Simulation summary

[PBE] β-MoSi2 (P6222): energy of formation = -0.47 eV/atom; vs measured: MoSi2 (I4/mmm): formation enthalpy -31.48 kcal/mol, or -0.455 eV/atom (298 K)
[MACE-MPA-0 (machine-learned potential)] Co3Nb2Pt3 (No. 115): energy of formation = -0.38 eV/atom